Within r2SCAN+rVV10, tetragonal MgInAlTe₄ [I4̄] is found to have a formation energy of -0.65 eV/atom. Within DFT-r2SCAN, FePd5H [Cm] is found to have a formation energy of -0.08 eV/atom. Within r2SCAN+rVV10, tetragonal NaLiFe₂Te₄ [I4̄2m] is found to have a formation energy of -0.37 eV/atom. monoclinic KSnCl₃ [P2₁/m] was studied in r2SCAN+rVV10, where its formation energy equals -1.66 eV/atom. cubic Cu₃CdTi₄O₁₂ [Im3̄] was studied in DFT-PBE, where its formation energy equals -2.04 eV/atom. hexagonal KAlTiO₄ [P6₃] was studied in DFT-r2SCAN, where its formation energy equals -3.05 eV/atom. V3OsB4 [Pmm2] was studied in DFT-PBE, where its formation energy equals -0.62 eV/atom. Within DFT-r2SCAN, monoclinic KCr₃O₈ [C2/m] is found to have a formation energy of -2.06 eV/atom. MgGeP2 [Pna21] was studied in r2SCAN+rVV10, where its formation energy equals -0.39 eV/atom. tetragonal Rb₂MgCrF₆ [P4/mmm] was studied in r2SCAN+U, where its formation energy equals -3.20 eV/atom. trigonal BaZnS₂ [P3₁21] was studied in HSEsol, where its formation energy equals -1.61 eV/atom. Within r2SCAN+U+rVV10, orthorhombic FeO(OH) [Cmc2₁] is found to have a formation energy of -1.44 eV/atom. When FeO(OH) (goethite, Pnma) is measured, the formation enthalpy is -562.6 kJ/mol, or -1.458 eV/atom (298.15 K). Within r2SCAN+U+rVV10, tetragonal CoO₂ [P4̄m2] is found to have a formation energy of -0.51 eV/atom. 12R-Cs₂NaCrF₆ was studied in DFT-r2SCAN, where its formation energy equals -3.15 eV/atom. Within r2SCAN+rVV10, tetragonal CuAuIn₂Te₄ [P4̄2₁m] is found to have a formation energy of -0.29 eV/atom. LuCoB2 [Pnma] was studied in DFT-r2SCAN, where its formation energy equals -0.57 eV/atom. Within DFT-r2SCAN, monoclinic AgBS₃ [Cc] is found to have a formation energy of -0.31 eV/atom. orthorhombic ZrMn₆Ga₆ [Amm2] was studied in DFT-r2SCAN, where its formation energy equals -0.24 eV/atom. cubic NbV [Fd3̄m] was studied in DFT-PBE, where its formation energy equals 0.08 eV/atom. Within DFT-r2SCAN, tetragonal Fe₂NiRh [P4/mmm] is found to have a formation energy of -0.12 eV/atom. Within r2SCAN+U, tetragonal Na₂MnF₅ [P4/mcc] is found to have a formation energy of -2.83 eV/atom. orthorhombic CsNdZnTe₃ [Cmcm] was studied in r2SCAN+rVV10, where its formation energy equals -1.31 eV/atom. Within DFT-r2SCAN, Sc2TcO5 [P42/m] is found to have a formation energy of -2.98 eV/atom. Within DFT-r2SCAN, Th2Ni2In [Cmmm] is found to have a formation energy of -0.52 eV/atom. Within DFT-r2SCAN, Cs2NaFe3O6 [C2] is found to have a formation energy of -1.76 eV/atom. Within DFT-r2SCAN, orthorhombic WRhB [Cmcm] (NM calculation) is found to have a formation energy of -0.27 eV/atom. Within DFT-HSE06, CaAl2Si2-type BaCd2As2 [P-3m1] is found to have a formation energy of -0.76 eV/atom. Within DFT-r2SCAN, hexagonal Al₃BC₃ [P6₃/mmc] is found to have a formation energy of -0.21 eV/atom. rhombohedral Cu₃HfTe₃I [R3m] was studied in r2SCAN+rVV10, where its formation energy equals -0.42 eV/atom. tetragonal W₂OsB₂ [P4/mbm] was studied in DFT-r2SCAN, where its formation energy equals -0.15 eV/atom. Within r2SCAN+rVV10, Pd(NO3)2 [P21/c] is found to have a formation energy of -0.35 eV/atom. Experimentally, Pd(NO3)2 (phase not stated) has a formation enthalpy of -272 kJ/mol (298 K, anhydrous). Within DFT-r2SCAN, orthorhombic YAlO₃ [Pnma] is found to have a formation energy of -3.64 eV/atom. As measured, it has a formation enthalpy of -1813.4 kJ/mol (perovskite, 298 K).